{"compound": "short-circuited VN(111)/Zn₀.₆₇Mg₀.₃₃O(0001)/VN(111) capacitor with a wurtzite film and V-terminated electrodes", "system": "8-cation-layer film, minority cations ordered in zigzag chains, rocksalt VN electrodes strained to the film lattice, monodomain", "method": "r2SCAN+rVV10", "remark": "not checked against measurements", "min. principal electrode strain for lattice matching to the film (tensile > 0) [%]": -3.2, "first principal strain ε1 of the electrode lattice-matched to the film (tension positive) [%]": -3.2}
{"compound": "(001)-oriented polar orthorhombic ZrO₂ (space group Pca2_1) between short-circuited titanium-terminated TiN(111) electrodes", "system": "thickness: 10 cation planes, electrodes: TiN (B1) strained to the film, model: abrupt single-domain, P reference: cubic fluorite", "method": "r2SCAN+rVV10", "remark": "not checked against measurements", "min. principal electrode strain for lattice matching to the film (tensile > 0) [%]": 1.7, "first principal strain ε1 of the electrode lattice-matched to the film (tension positive) [%]": 1.9}
{"compound": "tetragonal PbZr₀.₅Ti₀.₅O₃(001) thin film (space group P4mm) with gold (001) top and bottom electrodes shorted together", "system": "17-cation-plane film ending in (Zr,Ti)O₂, chemically ordered alloy, fcc Au lattice-matched to the film, atomically abrupt single-domain model", "method": "r2SCAN+rVV10", "remark": "not checked against measurements", "min. principal electrode strain for lattice matching to the film (tensile > 0) [%]": -3.0, "first principal strain ε1 of the electrode lattice-matched to the film (tension positive) [%]": -3.0}
{"compound": "short-circuited HfN(111)/Zn₀.₆₇Mg₀.₃₃O(0001)/HfN(111) capacitor with a wurtzite film and Hf-terminated electrodes", "system": "8-cation-layer film, minority cations ordered in zigzag chains, rocksalt HfN electrodes strained to the film lattice, monodomain", "method": "r2SCAN+rVV10", "remark": "not checked against measurements", "min. principal electrode strain for lattice matching to the film (tensile > 0) [%]": 1.4, "first principal strain ε1 of the electrode lattice-matched to the film (tension positive) [%]": 1.5}